With r2SCAN, we obtain for manganese on an aluminum site at an antiphase domain boundary lying on (110) in RhAl (Pm-3m) (1/2[1-11] translation, with the structure then moved off ideal parallel to the fault plane) a magnetic moment of Mn (on the site nearest the fault plane) of 3.85 μB and a magnetic moment of Mn (far from the fault) of 3.90 μB.